DFT results

4-layer stack of H-MoTe2 in AbA BcB AbA BcB stacking, notation starts at the bottom, capitals mark anions, charge added by symmetric dual gating, carriers thermalized at 300 K, structure kept fixed by rev-vdW-DF2 (remark: not checked against measurements) -> proportion of carriers residing in layer 1 from the bottom for a total sheet electron density of 0.3×10¹³ cm⁻² 0.17, proportion of carriers residing in layer 2 from the bottom for a total sheet electron density of 0.3×10¹³ cm⁻² 0.30, proportion of carriers residing in layer 3 from the bottom for a total sheet electron density of 0.3×10¹³ cm⁻² 0.40, proportion of carriers residing in layer 4 from the bottom for a total sheet electron density of 0.3×10¹³ cm⁻² 0.14, proportion of carriers residing in layer 1 from the bottom for a total sheet electron density of 1×10¹³ cm⁻² 0.19, proportion of carriers residing in layer 2 from the bottom for a total sheet electron density of 1×10¹³ cm⁻² 0.29
vertical heterostructure of anti-aligned MoS2 (bottom, AbA) and WS2 (top, BaB) monolayers, planes listed from the bottom, A/B/C for anions, layers strained to share one in-plane unit cell, doped via symmetric top and back gates, Fermi-Dirac smearing of 300 K, atomic coordinates frozen by rev-vdW-DF2 with spin-orbit coupling (remark: not checked against measurements) -> proportion of carriers residing in layer 1 from the bottom for a total sheet electron density of 0.3×10¹³ cm⁻² 0.81, proportion of carriers residing in layer 2 from the bottom for a total sheet electron density of 0.3×10¹³ cm⁻² 0.19, proportion of carriers residing in layer 1 from the bottom for a total sheet electron density of 1×10¹³ cm⁻² 0.75, proportion of carriers residing in layer 2 from the bottom for a total sheet electron density of 1×10¹³ cm⁻² 0.25, proportion of carriers residing in layer 1 from the bottom for a total sheet electron density of 3×10¹³ cm⁻² 0.67, proportion of carriers residing in layer 2 from the bottom for a total sheet electron density of 3×10¹³ cm⁻² 0.33
stack of two MoSSe monolayers with opposing dipoles (S-Mo-Se/Se-Mo-S) in the AbA BcB arrangement, notation starts at the bottom, capitals mark anions, charge added by symmetric dual gating, carriers thermalized at 300 K, structure kept fixed by rev-vdW-DF2 with spin-orbit coupling (remark: not checked against measurements) -> proportion of carriers residing in layer 1 from the bottom for a total sheet electron density of 0.3×10¹³ cm⁻² 0.56, proportion of carriers residing in layer 2 from the bottom for a total sheet electron density of 0.3×10¹³ cm⁻² 0.44, proportion of carriers residing in layer 1 from the bottom for a total sheet electron density of 1×10¹³ cm⁻² 0.56, proportion of carriers residing in layer 2 from the bottom for a total sheet electron density of 1×10¹³ cm⁻² 0.44, proportion of carriers residing in layer 1 from the bottom for a total sheet electron density of 3×10¹³ cm⁻² 0.55, proportion of carriers residing in layer 2 from the bottom for a total sheet electron density of 3×10¹³ cm⁻² 0.45